{"compound": "Sc2SnAs", "space_group": "R-3m", "method": "r²SCAN", "volumetric mass density [g/cm³]": 5.179, "mean nearest-neighbour distance [Å]": 2.770, "lattice parameter a [Å]": 3.785, "c [Å]": 21.99, "average of the 6 shortest interatomic distances from the As site [Å]": 2.680}